When CdCl5RbSr (C2/c) is calculated with r2SCAN+rVV10, the electron DOS effective mass is 0.54 m0, the conduction-band effective DOS at 300 K is 9.8e+18 cm^-3, the energy difference between the first and second conduction bands is 0.88 eV, the hole eff. mass is 7.5 m0, the density of states effective mass of holes is 6.0 m0 and the valence-band effective DOS at 300 K is 3.6e+20 cm^-3.